Q: What does PBEsol give for the point defect V(Ga)⁰ (next to 3 N and 1 P) in AlGa5N3P3 (#8) (36-atom cell, from the pure elements)?
A: The formation energy is 4.09 eV.

Q: What does GAM give for the (010) surface of Ga2Ti2O7 (P21/c) (9.8 Å film)?
A: The computed Eg (direct) is 2.520 eV.

Task: estimate the SOGGA result for the point defect V(Fr)⁰ in FrInO2 (francium indium oxide) (#122) (32-atom cell).
Answer: total spin moment per cell 0.997 μB and max. atomic spin moment ms 0.055 μB

Task: estimate the HSE06 result for intermetallic Sc3Pd7 (#12) (remark: doubtful: it includes the strain energy of another functional's geometry).
Answer: formation enthalpy -1.08 eV per atom

Task: estimate the r2SCAN result for TiMnRhCo (F-43m) (remark: doubtful: it includes the strain energy of another functional's geometry).
Answer: formation enthalpy -0.55 eV per atom

Q: What does PBEsol give for BeCuAgCl4 (beryllium copper silver chloride) (#82)?
A: The ε∞ (isotropic average) is 3.602 and the static refractive index n(0) averaged over directions is 1.898.

Task: estimate the r²SCAN+D3(BJ) result for a two-dimensional (2D) nanosheet of niobium disulphide (#160) (1 layer).
Answer: cleaving energy 0.55 J m⁻²

Q: What does PBEsol give for the intermetallic Mn4FeAl5(1 0 1) surface (#123) (11.0 Å film)?
A: The net magnetization is 1.08 μB/atom.

Q: What does PBEsol+DMFT give for Mg substituting for Ti (site 1 of 6) in Ti5O9 (P-1) (1 in 10) (remark: doubtful: the result may have an error that comes from the set-up or the analysis)?
A: The maximum long-time d-shell magnetic moment in the paramagnetic phase is 0.031 μB and the largest instantaneous d-electron local moment is 1.113 μB.

Q: What does HSE06 give for Ti3VO8 (titanium vanadium oxide) (#21)?
A: The net magnetization is 0.08 μB/atom.

Q: What does BEEF-vdW give for the (10-10) surface of Ba2Cu6P3 (P-62m) (20.0 Å film) (remark: doubtful: the cells may differ in a second way, such as a distortion that only some of them made, so their differences needn't come from the stated change)?
A: The electronic DOS in a window of about ±0.2 eV centered on the Fermi energy is 0.216 states/eV per atom.

Q: What does r2SCAN give for Zr substituting for Ta in TaNbV2O6 (R3) (1 in 4)?
A: The electronic DOS in a window of about ±0.4 eV centered on the Fermi energy is 0.309 states/eV per atom, the spin polarization ratio near the Fermi energy is -33.01 %, the total spin moment per cell is 17 μB and the max. atomic spin moment ms is 2.055 μB.

Q: What does r2SCAN give for a neutral H interstitial in SnTiF6 (C2/c) (48-atom cell)?
A: The maximum displacement of a host atom from its unrelaxed position is 0.354 Å.

Q: What does HSE06 give for NbRu6Al5 (C2/m)?
A: The electronic DOS in a window of about ±0.4 eV centered on the Fermi energy is 0.466 states/eV per atom.

Q: What does HSE06 give for Al3AgAs2Te2 (#115)?
A: The directionally averaged hole effective mass (harmonic mean) is 0.661 m_0.

Q: What does r²SCAN+D3(BJ)-ATM give for the point defect Sc(Au)⁰ in intermetallic YScAuAg (#216) (32-atom cell, from the pure elements)?
A: The formation energy is 2.39 eV.